Calculated properties

When an In atom (neighbours O at 2.16, 2.19, 2.22, 2.22, 2.25 and 2.31 Å; nearest metal Zn at 3.33 Å; 5.82 Å from the defect) at an O vacancy (charge +1; the missing O was bonded to 4 In; nearest metals In at 1.9 Å, In at 2.2 Å, In at 2.7 Å, In at 2.7 Å and Zn at 3.1 Å) in amorphous In-Zn oxide (In:Zn = 1:1) is calculated with HSE06 on r2SCAN geometries (remark: a learned potential made the glass; it may ionize in a larger cell; this form is never the stable one in HSE06), the N_s↑ − N_s↓ in the atom's PAW sphere is 0.004 electrons, the p component of the local spin magnetization in the PAW sphere is 0.001 electrons and the n_d↑ − n_d↓ in the atom's PAW sphere is 0.000 electrons.
We ran LAK on r2SCAN geometries on an O atom (neighbours Ga at 1.89 Å (which has 4 O), Zn at 1.89 Å (2 O), Zn at 1.97 Å (4 O); 3.33 Å from the defect) at an O vacancy (charge +1; the missing O was bonded to 2 In and 1 Zn; nearest metals Zn at 1.9 Å, In at 2.3 Å, In at 2.5 Å, Ga at 3.1 Å and Ga at 3.8 Å) in amorphous InGaZnO4 of low density (5.24 g/cm³) (remark: a learned potential made the glass; this form is never the stable one in HSE06) and found that its N_s↑ − N_s↓ in the atom's PAW sphere is 0.006 electrons and its p component of the local spin magnetization in the PAW sphere is 0.047 electrons.
When a Ga atom (neighbours O at 1.80, 1.85 and 1.86 Å; nearest metal Zn at 2.81 Å; 1.59 Å from the defect) with the most spin in its sphere at an O vacancy holding one H (charge 0; as H on metal; the missing O was bonded to 2 Ga and 1 Zn; nearest metals Ga at 1.6 Å, Zn at 2.1 Å, Ga at 2.3 Å, Ga at 3.1 Å and Zn at 3.1 Å) in amorphous In-Ga-Zn-O (In:Ga:Zn = 1:2:1) is calculated with LAK on r2SCAN geometries (remark: a learned potential made the glass; this form is never the stable one in HSE06), the N_s↑ − N_s↓ in the atom's PAW sphere is 0.079 electrons, the p component of the local spin magnetization in the PAW sphere is 0.107 electrons and the n_d↑ − n_d↓ in the atom's PAW sphere is 0.011 electrons.
When an O atom (neighbours Ga at 1.93 Å (which has 3 O), Zn at 2.03 Å (4 O), In at 2.19 Å (5 O), In at 2.33 Å (7 O); 2.81 Å from the defect) at an O vacancy (charge +1; the missing O was bonded to 1 In, 1 Ga and 1 Zn; nearest metals Ga at 1.6 Å, In at 2.0 Å, Zn at 2.4 Å, Zn at 3.2 Å and Zn at 3.3 Å) in amorphous In-Ga-Zn-O (In:Ga:Zn = 1:1:2) is calculated with HSE06 on r2SCAN geometries (remark: a learned potential made the glass; this form is never the stable one in HSE06), the N_s↑ − N_s↓ in the atom's PAW sphere is 0.006 electrons and the p component of the local spin magnetization in the PAW sphere is 0.049 electrons.
When an In atom (neighbours O at 2.09, 2.15, 2.33 and 2.44 Å; nearest metal Ga at 2.85 Å; 3.11 Å from the defect) with the most spin in its sphere at an O vacancy holding one H (charge 0; as H on metal; the missing O was bonded to 3 Ga; nearest metals Ga at 1.7 Å, Ga at 1.9 Å, Ga at 2.2 Å, In at 3.1 Å and Ga at 3.4 Å) in amorphous In-Ga oxide (In:Ga = 1:5) is calculated with HSE06 on r2SCAN geometries (remark: a learned potential made the glass; this form is never the stable one in HSE06), the N_s↑ − N_s↓ in the atom's PAW sphere is 0.233 electrons, the p component of the local spin magnetization in the PAW sphere is 0.070 electrons and the n_d↑ − n_d↓ in the atom's PAW sphere is 0.004 electrons.
When a Ga atom (neighbours O at 1.90, 1.95, 1.96, 2.00, 2.02 and 2.05 Å; nearest metal Ga at 2.78 Å; 4.7 Å from the defect) at an O vacancy holding one H (charge 0; as H on metal; the missing O was bonded to 3 Ga; nearest metals Ga at 1.6 Å, Ga at 1.8 Å, Ga at 2.3 Å, Ga at 3.4 Å and Ga at 3.5 Å) in amorphous oxide of Ga and Zn in the atomic ratio 5:1 is calculated with HSE06 on r2SCAN geometries (remark: a learned potential made the glass; this form is never the stable one in HSE06), the N_s↑ − N_s↓ in the atom's PAW sphere is 0.003 electrons, the p component of the local spin magnetization in the PAW sphere is 0.003 electrons and the n_d↑ − n_d↓ in the atom's PAW sphere is 0.001 electrons.
We ran r2SCAN on an In atom (neighbours O at 2.06, 2.11, 2.13, 2.23 and 2.25 Å; nearest metal In at 3.11 Å; 4.75 Å from the defect) at an O vacancy (charge +1; the missing O was bonded to 2 In and 1 Ga; nearest metals In at 1.5 Å, Ga at 2.6 Å, In at 2.7 Å, Zn at 3.2 Å and In at 4.7 Å) in amorphous In-Ga-Zn-O (In:Ga:Zn = 4:1:1) (remark: a learned potential made the glass; this form is never the stable one in HSE06) and found that its N_s↑ − N_s↓ in the atom's PAW sphere is 0.001 electrons, its p component of the local spin magnetization in the PAW sphere is 0.001 electrons and its n_d↑ − n_d↓ in the atom's PAW sphere is 0.001 electrons.
We ran HSE06 on r2SCAN geometries on an In atom (neighbours O at 2.09, 2.10, 2.13, 2.14 and 2.16 Å; nearest metal Zn at 3.28 Å; 5.2 Å from the defect) at an O vacancy (charge +1; the missing O was bonded to 1 In, 1 Ga and 2 Zn; nearest metals Ga at 2.0 Å, Zn at 2.1 Å, Zn at 2.3 Å, In at 2.6 Å and Ga at 3.3 Å) in amorphous In-Ga-Zn oxide (In:Ga:Zn = 3:1:2) (remark: a learned potential made the glass; this form is never the stable one in HSE06) and found that its N_s↑ − N_s↓ in the atom's PAW sphere is 0.002 electrons, its p component of the local spin magnetization in the PAW sphere is 0.001 electrons and its n_d↑ − n_d↓ in the atom's PAW sphere is 0.000 electrons.
We ran HSE06 on r2SCAN geometries on a Ga atom (neighbours O at 1.84, 1.84 and 1.86 Å; nearest metal In at 2.87 Å; 1.82 Å from the defect) with the most spin in its sphere at an O vacancy (charge +1; the missing O was bonded to 3 In and 1 Ga; nearest metals Ga at 1.8 Å, In at 2.3 Å, In at 2.6 Å, In at 2.7 Å and In at 3.7 Å) in amorphous In-Ga-Zn-O (In:Ga:Zn = 3:2:1) (remark: a learned potential made the glass; this form is never the stable one in HSE06) and found that its N_s↑ − N_s↓ in the atom's PAW sphere is 0.097 electrons, its p component of the local spin magnetization in the PAW sphere is 0.098 electrons and its n_d↑ − n_d↓ in the atom's PAW sphere is 0.006 electrons.
We ran LAK on r2SCAN geometries on an In atom (neighbours O at 2.08, 2.10, 2.19, 2.23, 2.25 and 2.30 Å; nearest metal Ga at 3.02 Å; 5.0 Å from the defect) at an O vacancy (charge +1; the missing O was bonded to 1 Ga and 2 Zn; nearest metals Zn at 1.7 Å, Ga at 1.7 Å, Zn at 2.3 Å, Zn at 2.6 Å and Ga at 3.3 Å) in amorphous In-Ga-Zn oxide (In:Ga:Zn = 1:3:6) (remark: a learned potential made the glass; this form is never the stable one in HSE06) and found that its N_s↑ − N_s↓ in the atom's PAW sphere is 0.001 electrons, its p component of the local spin magnetization in the PAW sphere is 0.001 electrons and its n_d↑ − n_d↓ in the atom's PAW sphere is 0.000 electrons.
When an O atom (neighbours Ga at 1.83 Å (which has 4 O), Ga at 1.87 Å (4 O), Ga at 2.02 Å (6 O); 2.6 Å from the defect) at interstitial H (charge 0; as unbonded H; nearest metals Ga at 2.6 Å, Ga at 2.9 Å, Ga at 2.9 Å, Ga at 2.9 Å and Ga at 3.0 Å) in amorphous Ga2O3 is calculated with HSE06 on r2SCAN geometries (remark: a learned potential made the glass; the structure isn't a minimum in HSE06; this form is never the stable one in HSE06), the N_s↑ − N_s↓ in the atom's PAW sphere is 0.002 electrons and the p component of the local spin magnetization in the PAW sphere is 0.027 electrons.
We ran HSE06 on r2SCAN geometries on a Zn atom (neighbours O at 1.92, 1.95 and 2.01 Å; nearest metal Ga at 2.85 Å; 1.58 Å from the defect) at an O vacancy (charge +1; the missing O was bonded to 2 Ga and 1 Zn; nearest metals Zn at 1.6 Å, Ga at 1.7 Å, Ga at 3.1 Å, Ga at 3.3 Å and Ga at 3.3 Å) in amorphous oxide of Ga and Zn in the atomic ratio 2:1 (remark: a learned potential made the glass; this form is never the stable one in HSE06) and found that its N_s↑ − N_s↓ in the atom's PAW sphere is 0.070 electrons, its p component of the local spin magnetization in the PAW sphere is 0.060 electrons and its n_d↑ − n_d↓ in the atom's PAW sphere is 0.007 electrons.
We ran HSE06 on r2SCAN geometries on a Ga atom (neighbours O at 1.82, 1.85 and 1.86 Å; nearest metal Ga at 2.90 Å; 2.0 Å from the defect) with the most spin in its sphere at an O vacancy (charge +1; the missing O was bonded to 2 Ga and 1 Zn; nearest metals Ga at 1.8 Å, Ga at 2.0 Å, Zn at 2.6 Å, Zn at 3.0 Å and Zn at 3.4 Å) in amorphous oxide of Ga and Zn in the atomic ratio 1:5 (remark: a learned potential made the glass; this form is never the stable one in HSE06) and found that its N_s↑ − N_s↓ in the atom's PAW sphere is 0.044 electrons, its p component of the local spin magnetization in the PAW sphere is 0.075 electrons and its n_d↑ − n_d↓ in the atom's PAW sphere is 0.014 electrons.
We ran r2SCAN on a Zn atom (neighbours O at 1.91, 2.00, 2.10 and 2.11 Å; H at 1.80 Å; nearest metal In at 3.05 Å; 1.8 Å from the defect) at interstitial H (charge 0; as H on metal; nearest metals Zn at 1.7 Å, Zn at 1.8 Å, Zn at 2.5 Å, Zn at 3.1 Å and In at 3.3 Å) in amorphous oxide of In and Zn in the atomic ratio 1:2 (remark: a learned potential made the glass; the structure isn't a minimum in HSE06; this form is never the stable one in HSE06) and found that its N_s↑ − N_s↓ in the atom's PAW sphere is -0.008 electrons, its p component of the local spin magnetization in the PAW sphere is -0.006 electrons and its n_d↑ − n_d↓ in the atom's PAW sphere is 0.064 electrons.
When an O atom (neighbours Zn at 1.98 Å (which has 4 O), In at 2.08 Å (5 O), In at 2.16 Å (5 O), In at 2.31 Å (6 O); 2.43 Å from the defect) at interstitial H (charge 0; as H on metal; nearest metals Zn at 1.7 Å, In at 2.1 Å, In at 3.0 Å, In at 3.1 Å and In at 3.2 Å) in amorphous In-Zn oxide (In:Zn = 5:1) is calculated with r2SCAN (remark: a learned potential made the glass; the structure isn't a minimum in HSE06; this form is never the stable one in HSE06), the N_s↑ − N_s↓ in the atom's PAW sphere is 0.004 electrons and the p component of the local spin magnetization in the PAW sphere is 0.080 electrons.
When an In atom (neighbours O at 2.07, 2.08, 2.12 and 2.25 Å; nearest metal Ga at 2.96 Å; 2.14 Å from the defect) with the most spin in its sphere at an O vacancy (charge +1; the missing O was bonded to 2 In and 1 Ga; nearest metals Ga at 1.8 Å, In at 2.1 Å, In at 2.4 Å, In at 2.8 Å and Ga at 3.4 Å) in amorphous In-Ga-Zn oxide (In:Ga:Zn = 2:1:1) is calculated with r2SCAN (remark: a learned potential made the glass; this form is never the stable one in HSE06), the N_s↑ − N_s↓ in the atom's PAW sphere is 0.064 electrons, the p component of the local spin magnetization in the PAW sphere is 0.064 electrons and the n_d↑ − n_d↓ in the atom's PAW sphere is 0.010 electrons.
We ran LAK on r2SCAN geometries on an In atom (neighbours O at 2.06, 2.09, 2.11, 2.11 and 2.23 Å; nearest metal Ga at 2.96 Å; 4.76 Å from the defect) at an O vacancy (charge +1; the missing O was bonded to 1 In and 2 Ga; nearest metals Ga at 1.7 Å, In at 1.9 Å, Ga at 2.5 Å, Ga at 3.3 Å and In at 3.4 Å) in amorphous oxide of In and Ga in the atomic ratio 1:1 (remark: a learned potential made the glass; this form is never the stable one in HSE06) and found that its N_s↑ − N_s↓ in the atom's PAW sphere is 0.001 electrons, its p component of the local spin magnetization in the PAW sphere is 0.002 electrons and its n_d↑ − n_d↓ in the atom's PAW sphere is 0.001 electrons.
When a Zn atom (neighbours O at 1.97, 1.98, 2.13 and 2.27 Å; nearest metal In at 3.04 Å; 2.03 Å from the defect) at an O vacancy (charge +1; the missing O was bonded to 3 In and 1 Zn; nearest metals Zn at 2.0 Å, In at 2.1 Å, In at 2.5 Å, In at 3.0 Å and Zn at 3.6 Å) in amorphous In-Ga-Zn-O (In:Ga:Zn = 4:2:3) is calculated with HSE06 on r2SCAN geometries (remark: a learned potential made the glass; it may ionize in a larger cell; this form is never the stable one in HSE06), the N_s↑ − N_s↓ in the atom's PAW sphere is 0.025 electrons, the p component of the local spin magnetization in the PAW sphere is 0.015 electrons and the n_d↑ − n_d↓ in the atom's PAW sphere is 0.002 electrons.
When an O atom (neighbours Zn at 1.97 Å (which has 4 O), In at 2.13 Å (5 O), In at 2.25 Å (6 O), In at 2.49 Å (4 O); 2.1 Å from the defect) at an O vacancy (charge +1; the missing O was bonded to 2 In and 1 Ga; nearest metals In at 1.7 Å, Ga at 1.8 Å, In at 2.5 Å, Ga at 2.9 Å and Zn at 3.0 Å) in amorphous In-Ga-Zn oxide (In:Ga:Zn = 2:3:1) is calculated with LAK on r2SCAN geometries (remark: a learned potential made the glass; this form is never the stable one in HSE06), the N_s↑ − N_s↓ in the atom's PAW sphere is 0.009 electrons and the p component of the local spin magnetization in the PAW sphere is 0.070 electrons.
When a Ga atom (neighbours O at 1.78, 1.86, 1.90 and 1.91 Å; nearest metal Ga at 2.76 Å; 4.15 Å from the defect) at an O vacancy (charge +1; the missing O was bonded to 1 Ga and 3 Zn; nearest metals Zn at 1.9 Å, Zn at 1.9 Å, Ga at 2.0 Å, Zn at 2.1 Å and Zn at 3.7 Å) in amorphous oxide of Ga and Zn in the atomic ratio 1:1 is calculated with r2SCAN (remark: a learned potential made the glass; this form is never the stable one in HSE06), the N_s↑ − N_s↓ in the atom's PAW sphere is 0.007 electrons, the p component of the local spin magnetization in the PAW sphere is 0.007 electrons and the n_d↑ − n_d↓ in the atom's PAW sphere is 0.001 electrons.
When an In atom (neighbours O at 2.06, 2.07, 2.12, 2.12 and 2.40 Å; nearest metal Ga at 3.17 Å; 3.98 Å from the defect) at an O vacancy holding one H (charge 0; as H on metal; the missing O was bonded to 3 In and 1 Ga; nearest metals Ga at 1.6 Å, In at 2.3 Å, In at 2.5 Å, In at 3.6 Å and Ga at 3.8 Å) in amorphous In-Ga-Zn-O (In:Ga:Zn = 3:1:1) is calculated with r2SCAN (remark: a learned potential made the glass; it may ionize in a larger cell; this form is never the stable one in HSE06), the N_s↑ − N_s↓ in the atom's PAW sphere is 0.005 electrons, the p component of the local spin magnetization in the PAW sphere is 0.003 electrons and the n_d↑ − n_d↓ in the atom's PAW sphere is 0.000 electrons.
When a Ga atom (neighbours O at 1.88, 1.89 and 1.93 Å; nearest metal Zn at 2.98 Å; 1.85 Å from the defect) with the most spin in its sphere at an O vacancy (charge +1; the missing O was bonded to 1 In and 3 Ga; nearest metals Ga at 1.8 Å, Ga at 2.1 Å, Ga at 2.5 Å, In at 2.5 Å and Ga at 3.2 Å) in amorphous In-Ga-Zn-O (In:Ga:Zn = 1:4:1) is calculated with r2SCAN (remark: a learned potential made the glass; this form is never the stable one in HSE06), the N_s↑ − N_s↓ in the atom's PAW sphere is 0.174 electrons, the p component of the local spin magnetization in the PAW sphere is 0.134 electrons and the n_d↑ − n_d↓ in the atom's PAW sphere is 0.000 electrons.
We ran r2SCAN on an In atom (neighbours O at 2.10, 2.13, 2.15, 2.15 and 2.23 Å; nearest metal Ga at 3.18 Å; 3.82 Å from the defect) at an O vacancy holding one H (charge 0; as H on metal; the missing O was bonded to 3 In and 1 Ga; nearest metals Ga at 1.8 Å, In at 2.2 Å, In at 2.4 Å, In at 2.8 Å and Ga at 3.0 Å) in amorphous In-Ga oxide (In:Ga = 1:2) (remark: a learned potential made the glass; this form is never the stable one in HSE06) and found that its N_s↑ − N_s↓ in the atom's PAW sphere is 0.003 electrons, its p component of the local spin magnetization in the PAW sphere is 0.002 electrons and its n_d↑ − n_d↓ in the atom's PAW sphere is 0.001 electrons.
We ran HSE06 on r2SCAN geometries on a Zn atom (neighbours O at 1.86, 1.95 and 1.98 Å; H at 1.75 Å; nearest metal Zn at 2.60 Å; 1.75 Å from the defect) at an O vacancy holding one H (charge 0; as H on metal; the missing O was bonded to 2 In and 2 Zn; nearest metals Zn at 1.9 Å, Zn at 2.1 Å, In at 2.1 Å, In at 2.3 Å and In at 3.7 Å) in amorphous In-Ga-Zn-O (In:Ga:Zn = 5:1:6) (remark: a learned potential made the glass; this form is never the stable one in HSE06) and found that its N_s↑ − N_s↓ in the atom's PAW sphere is 0.002 electrons, its p component of the local spin magnetization in the PAW sphere is 0.020 electrons and its n_d↑ − n_d↓ in the atom's PAW sphere is 0.020 electrons.